Calculated properties

Q: What does HSEsol give for HgBe3Te4 (mercury beryllium telluride) (space group C2)?
A: The static εr is 10.